Computed values

Crystal & Symmetry & System & Functional & Result & experimental value \\
\hline
LaAg$_{2}$Sn$_{2}$ & I4/mmm & - & SOGGA11 & volume 25.9 Å³ per atom & - \\
Ta$_{2}$Si & I4/mcm & [100] axis strained uniaxially by +2.4% & HISS & calculated band gap 0.00 eV & unstrained Ta2Si (I4/mcm): band gap = 0 eV (metallic, no gap) \\